formula & symmetry & system & theory & remark & result \\
\hline
AgRh$_{7}$ & Fm-3m & +2.4% biaxial strain in the (001) plane & DFT (PBEsol) & - & density of states within about 0.2 eV of the Fermi energy 1.611 states/eV per atom; energy difference ΔE with respect to the unstrained lattice 17.10 meV/atom; mean in-plane stress (negative in compression) 7.751 GPa \\
Co$_{5}$PtMo$_{2}$ & Amm2 & - & DFT (r2SCAN) & - & density of states within about 0.2 eV of the Fermi energy 0.635 states/eV per atom; DOS spin polarization near E$_{F}$ 21.18 %; largest atomic spin magnetic moment 1.051 μ_B \\
EuCoGe3 & I4mm & - & DFT (PBEsol) & doubtful: the average over energy may be far from the value at the Fermi level itself, and can even change the other way & density of states within about 0.2 eV of the Fermi energy 0.995 states/eV per atom; DOS spin polarization near E$_{F}$ 65.66 % \\
In$_{3}$Se$_{2}$S & Immm & on the lattice of Sc3Se2S & MS-B86bl & - & density of states within about 0.2 eV of the Fermi energy 0.362 states/eV per atom \\
Pb$_{2}$Fe$_{5}$Ge & I4/mmm & - & DFT (r2SCAN) & - & density of states within about 0.2 eV of the Fermi energy 0.779 states/eV per atom; DOS spin polarization near E$_{F}$ -54.07 %; largest atomic spin magnetic moment 2.930 μ_B \\
Al$_{2}$Pd$_{5}$Mg & I4/mmm & - & DFT (r2SCAN) & - & density of states within about 0.2 eV of the Fermi energy 0.315 states/eV per atom; arithmetic mean of the Voigt and Reuss shear moduli 55.81 GPa; Hill-averaged Young's modulus 148.8 GPa; single-crystal elastic constant C11 213.3 GPa; single-crystal elastic constant C12 107.2 GPa; single-crystal elastic constant C13 130.0 GPa \\
MoTi$_{3}$Ge$_{2}$ & P-3m1 & - & hybrid DFT (HSE06) & - & density of states within about 0.2 eV of the Fermi energy 0.432 states/eV per atom \\
Pd$_{4}$GeSi & P4/mmm & - & MS-B86bl & - & density of states within about 0.2 eV of the Fermi energy 0.305 states/eV per atom \\
delta-Ni$_{2}$Al$_{3}$ & P-3m1 & +0.75% shear strain between [1-100] and [0001] & HSE12 & - & density of states within about 0.2 eV of the Fermi energy 0.185 states/eV per atom \\
Ga$_{2}$Co$_{2}$Ir$_{2}$TiHf & P-4m2 & - & HISS & - & density of states within about 0.2 eV of the Fermi energy 0.202 states/eV per atom; DOS spin polarization near E$_{F}$ 99.89 %; largest atomic spin magnetic moment 1.634 μ_B \\
Ni$_{2}$PtCo$_{3}$W$_{2}$ & Pmm2 & +1.5% uniaxial strain along [001], other dimensions held & DFT (r2SCAN) & - & density of states within about 0.2 eV of the Fermi energy 0.742 states/eV per atom; energy difference ΔE with respect to the unstrained lattice 3.448 meV/atom; σ$_{uniaxial}$ (tensile > 0) 5.791 GPa \\
WPtCu & I4mm & - & DFT (PBEsol) & - & density of states within about 0.2 eV of the Fermi energy 0.476 states/eV per atom; mean magnitude of the group velocity on the Fermi surface 4.583 10⁵ m/s \\